First-principles data

Compound & Symmetry & Case & Method & Remark & Result \\
\hline
cubic diamond (C) & - & carbon vacancies, charge +2, no free-carrier scattering & HSE06 (partly with r2SCAN force constants) + T-matrix and Boltzmann transport & the same calculation in r2SCAN missed its lab check on dopants that give free carriers; from a small supercell, whose images affect the defect strongly; a lower structure may have been missed; this charge state may not be the stable one & 300 K lattice thermal conductivity at a defect density of 1E17 cm-3 2600 W m⁻¹ K⁻¹; 300 K lattice thermal conductivity at a defect density of 1E18 cm-3 2440 W m⁻¹ K⁻¹; 300 K lattice thermal conductivity at a defect density of 1E19 cm-3 1690 W m⁻¹ K⁻¹; lattice contribution to the thermal conductivity at 300 K with 1 × 10²⁰ defects per cm³ 705 W m⁻¹ K⁻¹; lattice thermal conductivity at 300 K for a defect concentration of 1 × 10²¹ cm⁻³ 248 W m⁻¹ K⁻¹ \\
Ca-doped tetragonal (P42/nmc) ZrO$_2$ with Ca on 3.12% of cation sites and compensating vacancies on 1.56% of O sites & - & clamped to the polar phase's (001) plane at -1% biaxial strain, in its own lowest orientation, one quasi-random Zr31CaO63 cell & DFT-PBEsol & not checked against measurements & shortest lattice parameter of the pseudocubic cell 5.004 Å; b$_{pc}$ (a$_{pc}$ ≤ b$_{pc}$ ≤ c$_{pc}$) 5.093 Å; largest of the three pseudocubic cell lengths 5.206 Å \\
gas-phase electron-impact dissociative ionization NiPr$_2$ + e⁻ → CH$_3$⁺ + CH$_3$CHNCH(CH$_3$)$_2$ + 2e⁻ & - & parent molecule: diisopropylaminyl radical & PBE0-D3(BJ)//ωB97X-D3(BJ) & not checked against measurements & reaction threshold energy from thermochemistry at 0 K 10.89 eV \\
wurtzite Al$_{0.67}$Sc$_{0.33}$N with 8.33% B on the cation sublattice & - & (0001) film at -2% biaxial strain, one quasi-random Al28Sc16B4N48 cell, uniform polarization reversal through the layered hexagonal structure & DFT-PBEsol & - & half of the polarisation reversal 2P_s along the c-axis 110.1 μC cm⁻² \\
H$_2$O$_2$ on clean CoSi$_2$(111) with a Si-Co-Si trilayer termination & - & coverage 0.91 per nm², intact & r2SCAN+rVV10 & not checked against measurements; at best metastable, as a reacted form is lower in r2SCAN+rVV10 & ΔE$_{ads}$ (negative means binding) -0.34 eV \\
ZrO$_2$:Y (Pca2₁, 6.25% cation-site substitution, 1.56% of O sites vacant for charge balance) & - & clamped to the polar phase's (001) plane at 0% biaxial strain, in its own lowest orientation, one quasi-random Zr30Y2O63 cell & HSE06 on r2SCAN+rVV10 geometries & not checked against measurements & film energy relative to the polar orthorhombic phase (Pca2_1) film 0.0 meV per formula unit \\
orthorhombic NiSi & Pnma, orthorhombic & freestanding 0.84 nm thick membrane with (001) surface orientation, made, 12 atomic layers, both faces Si-terminated and cut 0.59 Å above the next Ni layer, with 5.9 O atoms/nm² adsorbed in an ordered layer on the top face, 300 K, current along [010] & RPBE on rescaled r2SCAN geometries & not checked against measurements & ballistic-limit G/W 5.67 G₀/nm; area-specific ballistic conductance G$_{bal}$/A 0.517 ×10¹⁵ S/m²; Sharvin conductance per unit area relative to the bulk value 0.918; conductivity relative to bulk at the same constant relaxation time 0.653 \\
Ge DB with Ge_2O backbonding near the HfO$_2$/Ge(001) interface & - & 0.3 Å into the Ge from interface 2, the lower (001) face of Ge against HfO2 & TASK & one site in one model; one charge is only metastable; the same calculation in HSE06 failed its lab check on Si and SiC & +1/0 trap level above the germanium valence band edge -0.39 eV \\
amorphous phase of InGaZnO$_4$ & - & reaction Ga-O + H2 → Ga-H + H-O of one molecule with one Ga-O bond, at one 1.86 Å bond picked as typical, with the attacked Ga bonded to 4 O, and the leaving O to 2 Ga, 1 Zn and 1 In at angles of 83°, 98° and 116° to the bond & rev-vdW-DF2 on r2SCAN+rVV10 geometries & the same calculation in r2SCAN+rVV10 missed its lab check on reaction energies; a learned potential made the glass; other bonds change too; the search is unsure in glasses with a metal; reducing the cations instead may be far more favourable; the attacked bond doesn't fully break & net reaction energy E$_{rxn}$ (reference: molecule in vacuum and empty glass matrix, negative values favorable) 0.68 eV \\
bare W(110) substrate & - & ordered monolayer of the amine C12H27N (R-NH2 → RNH2*, R = dodecyl), 3.54 molecules per nm², 1 per cell & rev-vdW-DF2 & this kind of calculation missed its lab check; such changes were mostly too negative & coating-induced work function change -2.61 eV \\
amorphous Al2O3 between TiN(001) electrodes with 5.2 more O per nm² & - & O atom (bonded to 3 Al at 1.75 to 1.97 Å; 5.5 Å into the amorphous Al2O3 from the electrode's outer plane) in a stack & r2SCAN ΔSCF & atoms' shifts narrowly missed their lab check; one small model of the interface; the stack has a lower, rebuilt form; the shift's zero is unsure by a few tenths of an eV & O 1s XPS chemical shift referenced to the average binding energy of amorphous Al$_2$O$_3$ sites 3 to 5.5 Å from the metal 0.80 eV \\
gas-phase reaction Al(CH3)ClI → AlCl + CH3I & - & - & transition-state theory on PBE0-D3(BJ) with Lindemann falloff & the same calculation in ωB97M-V missed its lab check on main-group rates & log10 of the rate constant in s⁻¹ at 300 °C in 100 Pa of N$_2$ -21.6 \\
Langmuir–Hinshelwood step Al(CH$_3$)$_3$* + MoOCl$_3$* → Al(CH$_3$)$_3$Cl* + MoOCl$_2$* on Mo(110) & - & - & RPBE//rev-vdW-DF2 & only an estimate, as no saddle converged & reaction barrier referenced to the separately adsorbed reactants 1.19 eV \\
amorphous mixed oxide of indium, gallium and zinc in the atomic proportions 2:1:2 & - & Zn atom (bonded to 4 O; 3.47 Å from the defect) at an O vacancy holding two H (charge 0; as two H on metals; the missing O was bonded to 2 In and 2 Zn; nearest metals In at 2.2 Å, In at 2.2 Å, Zn at 2.6 Å, Zn at 3.1 Å and In at 3.7 Å) & DFT-r2SCAN & not checked against measurements; a learned potential made the glass; with the core hole its sign may differ & initial-state Zn 1s core-level binding energy shift relative to the Zn average in the defect-free film -0.60 eV; change in the atom's initial-state Zn 1s binding energy on introducing the defect -0.04 eV \\
gas-phase reaction RhCl(CO)2 → RhCl(CO) + CO & - & - & ωB97M(2)//PBE0-D3(BJ) & not checked against measurements; spin-orbit coupling is treated only roughly & ΔH$_{diss}$(298 K) of the bond 206.8 kJ/mol \\
gaseous InFI2 & - & name: fluorodiiodoindium & PBE0-D3(BJ)//ωB97X-D3(BJ) & not checked against measurements & ionisation energy (vertical) 9.73 eV; adiabatic ionization energy 9.62 eV; adiabatic electron affinity (AEA) 2.43 eV \\